r2SCAN gives tetragonal Mg4NiTl (I422, no. 97) a lowest ω_opt(Γ) (< 0 if imaginary) of 71.72 1/cm.
M06-SX gives CsRbLi2Se2 (P4mm) a calculated E_gap of 3.4 eV.
optPBE-vdW predicts that monoclinic Hf2Zr2Se3S2Te3 (Pm, no. 6) (remark: doubtful: the cell and its end members may not have kept one structure) has an enthalpy of mixing ΔH_mix from the Pm end members Hf2Zr2S5Te3 and Hf2Zr2Se5Te3 of 2.335 meV/atom.
PBEsol+DMFT predicts that tetragonal Ni2AgAl3 (P4/mmm, no. 123) has a calculated E_gap of 0.0 eV.
r2SCAN gives trigonal Ga4Al2As5Sb (P3m1, no. 156) a formation energy of -0.4 eV per atom.
PBEsol+DMFT gives hexagonal Sc3CoAl3Ge2 (P-62m, no. 189) (biaxially strained by +1% in the (10-10) plane) a long-time d-shell moment in the paramagnet (maximum over sites) of 0.085 μ_B, a max. d-shell μ_inst of 1.378 μ_B and a m*/m_band of 1.070.
r2SCAN gives monoclinic CaAsO2Cl (P21/m, no. 11) (remark: without LO-TO splitting) a top zone-centre optical mode of 717 1/cm.
r2SCAN predicts that cubic MnV4W (F-43m, no. 216) has a theoretical density of 8.812 g cm⁻³, an avg. NN distance rNN of 2.585 angstrom, an a of 6.935 angstrom and an average of the 16 shortest interatomic distances from the Mn site of 2.908 angstrom.
r2SCAN predicts that rhombohedral LiSnAs (R-3m, no. 166) (biaxially strained by -1% in the (10-10) plane) has a lowest ω_opt(Γ) (< 0 if imaginary) of 59.89 1/cm.
N12 predicts that monoclinic Sn4PbGeS2Te4 (Cm, no. 8) has a formation energy of -0.3 eV per atom.
r2SCAN predicts that tetragonal CuIn3Sb2Te2 (P-4m2, no. 115) has a lowest ω_opt(Γ) (< 0 if imaginary) of 36.49 1/cm.
rMS-RPBEl predicts that ScZn3 (P63/mmc) (remark: doubtful: it includes the strain energy of another functional's geometry) has a formation energy of -0.3 eV per atom.
PBEsol+DMFT gives cubic ScZrRhCu (F-43m, no. 216) a long-time d-shell moment in the paramagnet (maximum over sites) of 0.041 μ_B, a max. d-shell μ_inst of 1.219 μ_B and a m*/m_band of 1.019.
PET-MAD-S 1.6 (machine-learned potential) gives tetragonal TiZrSn2Bi2 (P4mm, no. 99) a VRH shear modulus G of 44.81 GPa, an isotropic Young's modulus in the Voigt–Reuss–Hill (VRH) scheme of 114.0 GPa, a C11 of 133.9 GPa, a C12 of 75.51 GPa, a C13 of 45.27 GPa and a C33 of 149.9 GPa.
r2SCAN+SOC predicts that orthorhombic La2PtSi2Ge (Pmm2, no. 25) has a V/N of 22 A^3/atom.
HSE06 gives Ga4Al3PAs6 (R3m) (+3% uniaxial strain along [0001]) an a of 3.977 angstrom, a lattice parameter c of 70.59 angstrom, a theoretical density of 4.330 g cm⁻³, an avg. NN distance rNN of 2.451 angstrom, a minimum first-shell coordination distance d_min of Ga of 2.417 angstrom and a longest Ga bond length in the first coordination shell of 2.509 angstrom.